In2Ca(20-23) surface (space group P63/mmc) by r2SCAN+rVV10 → surface formation energy 0.99 J/m2
Ti7Al24Sb (space group P4/mmm), (212) surface by DFT-r2SCAN → surface formation energy 1.47 J/m2
La4Rh3 (space group I-43d), (211) surface by r2SCAN+rVV10 → surface formation energy 1.10 J/m2
MoTaCa2O6(110) surface (space group P21/c) by r2SCAN+U+rVV10 → surface formation energy 1.69 J/m2
Ni3Si2O5(OH)4 (space group P31m), (10-13) surface by r2SCAN+U+rVV10 → surface formation energy 0.89 J/m2
In2SeS2(11-20) surface (space group P61) by DFT-r2SCAN → surface formation energy 0.41 J/m2
AlMnY(103) surface (space group Imma) by DFT-r2SCAN → surface formation energy 1.41 J/m2
In4GeS4(111) surface (space group Pa-3) by DFT-r2SCAN (remark: may be polar) → surface formation energy 0.65 J/m2
NiAsO3 (space group P1), (10-1) surface by r2SCAN+U (remark: may be polar) → surface formation energy 0.88 J/m2
InNi4Gd(311) surface (space group F-43m) by DFT-r2SCAN → surface formation energy 1.65 J/m2
HoRhO3 (space group Pnma), (102) surface by DFT-r2SCAN → surface formation energy 2.06 J/m2
OsNiSb4(110) surface (space group P2/m) by r2SCAN+rVV10 → surface formation energy 0.87 J/m2
tantalum digermanide(11-20) surface (space group P6222) by DFT-PBEsol → surface formation energy 1.73 J/m2
Ni3MnZrSc(10-17) surface (space group R3m) by DFT-r2SCAN → surface formation energy 2.10 J/m2
RhCr3N(100) surface (space group Pm-3m) by DFT-r2SCAN → surface formation energy 1.86 J/m2
AlZn2AgO4(101) surface (space group I-42m) by DFT-r2SCAN (remark: may be polar) → surface formation energy 1.29 J/m2
Zr6Hf3O(331) surface (space group Cmc21) by DFT-r2SCAN → surface formation energy 1.86 J/m2
Ru2ZrY(102) surface (space group P4/mmm) by DFT-PBEsol → surface formation energy 2.08 J/m2
Zr2YN3(001) surface (space group I4/mmm) by DFT-r2SCAN → surface formation energy 1.35 J/m2
Th5CSb3(21-30) surface (space group P63/mcm) by DFT-r2SCAN → surface formation energy 1.06 J/m2
PdLiTe(111) surface (space group F-43m) by DFT-r2SCAN → surface formation energy 0.59 J/m2
Pd3NbTa2(100) surface (space group Pmma) by DFT-r2SCAN → surface formation energy 2.21 J/m2
HgAg2GeTe2S2(110) surface (space group P1) by DFT-r2SCAN (remark: may be polar) → surface formation energy 0.30 J/m2
MoCa3O6(11-20) surface (space group R3) by r2SCAN+rVV10 → surface formation energy 1.22 J/m2